First-principles data

HSE06 gives NiCo$_6$In in P4/mmm, tetragonal a DOS within ~0.2 eV of E$_F$ of 0.207 states/eV per atom, a spin polarization around the Fermi energy of 11.12 % and a largest atomic spin magnetic moment of 2.070 μ_B. mBEEF predicts that UPAs in P4/nmm, tetragonal has a net magnetization of 0.55 Bohr magnetons per atom. PBEsol gives In$_3$ScO$_6$ in R$\bar{3}$, rhombohedral (remark: without LO-TO splitting) a highest phonon wavenumber at q = 0 (without LO–TO splitting) of 655 1/cm. PBEsol predicts that Ag4ScGaB2S8 in C2 has a formation energy of -0.55 eV per atom. r2SCAN predicts that rock-salt indium antimonide (P = 1 GPa) has a cell parameter a of 6.055 Å, a volumetric mass density of 7.077 g/cm^3, a nearest-neighbor distance averaged over all atoms of 3.028 Å and a minimum nearest-neighbour distance for In of 3.028 Å. In the lab, InSb (cubic, F-43m) at ambient pressure shows a density of 5.775 g/cm³ (300 K). PBEsol predicts that CaPt3Si2 in P6/mmm has a formation energy of -0.89 eV per atom. MGGAC gives Nb$_2$Fe$_3$Al in P4/mmm, tetragonal a DOS within ~0.2 eV of E$_F$ of 0.452 states/eV per atom, a spin polarization around the Fermi energy of 47.12 % and a largest atomic spin magnetic moment of 1.721 μ_B. r2SCAN+rVV10 gives YFeB in P4/nmm, tetragonal (ε$_{biax}$ = +1% in the (001) plane) (remark: doubtful: it relaxed to a cell whose proportions differ from the given one's by over 8%) a net magnetization of 0.53 Bohr magnetons per atom.